Calculated properties

We ran PBEsol on Si₂As₂O(010) (Cmc2₁, no. 36) (9.5 Å film) and found that its surface energy γ is 0.61 J m⁻².
We ran PBE on the (101) surface of AuTl2 (I4/mcm) (8.9 Å film) (remark: doubtful: it includes the strain energy of another functional's geometry) and found that its surface energy γ is 0.35 J m⁻².